{"formula": "amorphous Si3N4 with 4.3 NH2 and 4.3 NH per nm²", "case": "etch step (*N)2(*NH)SiF + HCl(g) → (*N)(*NH)SiClF + *NH (HCl breaking the Si-N back bond (to *N)), at the Si that starts bonded to F at 1.61, N at 1.70, N at 1.78 and N at 1.82 Å, whose 1.78 Å bond breaks, 1.16 nm² cell", "xc": "r2SCAN+rVV10", "remark": "a proton is already shared or passed in the adsorbed state; one patch of a glass that a learned potential made; one site of one small amorphous model; the surface is metastable, as it has a lower form", "ZPE correction to E_ads (before reaction) [eV]": 0.16}
{"formula": "α-cristobalite SiO2(101) with 4.9 single silanols per nm²", "case": "reaction O-Mn(iPr-amd)* + HCOOH → O-Mn(O2CH)* + HiPr-amd (co-reactant's ligand exchange; following O-H* + Mn(iPr-amd)2 → O-Mn(iPr-amd)* + HiPr-amd; the grafted Mn is bonded to one O and one OH of the surface; iPr-amd = N,N'-diisopropylacetamidinato), 1.63 nm² cell", "xc": "r2SCAN+rVV10", "ΔZPE_ads before reaction [eV]": 0.00, "difference in zero-point energy between the separated products and the separated reactants (products minus reactants) [eV]": 0.07}
{"formula": "Si0.5Ge0.5(100) 2×1 with a single Cl bonded to each dimer atom", "case": "etch step H(g) → H (on the site's own Si), with the surface's Si-Ge parted (the first reaction of H• near the Si-Ge back bond of (*Ge)(*GeCl)(*Si)SiCl), 1.22 nm² supercell", "xc": "r2SCAN+rVV10", "remark": "one random arrangement of the alloy", "zero-point energy correction to the pre-reaction adsorption energy [eV]": 0.03, "zero-point contribution to the reaction energy, referenced to the separated reactants and taken to the product [eV]": 0.20}
{"formula": "fluorine-passivated α-Al2O3(0001) with 10.2 fluorine atoms per nm²", "case": "ligand transfer F* + AlCl(CH3)2 → Cl* + AlF(CH3)2, which hands Cl to a top Al atom (originally bonded to 2 O and 2 F; already with 1 Cl in place of as many F), 1.37 nm² supercell", "xc": "r2SCAN+rVV10", "remark": "the starting surface has a lower form", "zero-point energy correction to the pre-reaction adsorption energy [eV]": 0.05, "reaction ZPE change, ΔZPE_rxn (separated products minus separated reactants) [eV]": 0.00}